DFT results

We ran r2SCAN + T-matrix and Boltzmann transport on Cu at the B position in cubic boron nitride (space group F-43m) (charge -2, no free-carrier scattering, 1e20 defects/cm³) (remark: this method missed its lab check on dopants that give free carriers) and found that its average mass-only phonon-defect scattering rate at 3 THz is 0.49 ns⁻¹, its average mass-only phonon-defect scattering rate at 4 THz is 1.9 ns⁻¹, its average mass-only phonon-defect scattering rate at 6 THz is 20 ns⁻¹, its average mass-only phonon-defect scattering rate at 8 THz is 240 ns⁻¹, its average mass-only phonon-defect scattering rate at 12 THz is 130 ns⁻¹ and its average mass-only phonon-defect scattering rate at 16 THz is 66 ns⁻¹.
We ran r2SCAN with semicore states on an O atom (bonded to 1 In, 1 Ga and 2 Zn at 1.82 to 2.17 Å) in amorphous mixed oxide of indium, gallium and zinc in the atomic proportions 1:3:2 (defect-free quenched configuration #2) (remark: such values missed their lab check; a learned potential made the glass) and found that its ¹⁷O quadrupolar coupling constant C_Q is -3.15 MHz.
When the reaction Si-N + NH3 → Si-NH2 + H-N of one molecule with one Si-N bond in hydrogenated amorphous silicon nitride (a-SiN:H, 20 at.% H, Si44N62H26 supercell) (at a typical 1.71 Å bond making Si–N–Si angles of 111° and 131°, target Si bonded to 4 N, leaving N to 3 Si) is calculated with r2SCAN+rVV10 (remark: this method missed its lab check on reaction energies; the glass is a bond-switching model; other bonds change too; the attacked bond doesn't fully break), the G(products) − G(reactants) at 25 °C with each gas at 1 bar is 2.91 eV, the G(products) − G(reactants) at 400 °C with each gas at 1 bar is 3.60 eV and the G(products) − G(reactants) at 900 °C with each gas at 1 bar is 4.48 eV.
We ran PBE0-D3(BJ)//ωB97X-D3(BJ) on the reaction AuCl(g) → Au(g) + Cl(g) (remark: not checked against measurements) and found that its 0 K bond dissociation energy is 2.91 eV.